Simulation summary

| Compound | Space group | System | Theory | Average DOS within approximately ±0.4 eV of the Fermi level [states/eV per atom] |
|---|---|---|---|---|
| Sc4BiS2 | No. 11 | Pb-on-Bi substitution, substituted fraction x = 1/4 | DFT-LDA | 0.659 |
| TiVW4N6 | No. 6 | neutral N vacancy defect (site 1 of 6), 24-site supercell | hybrid DFT (HSE06) | 0.204 |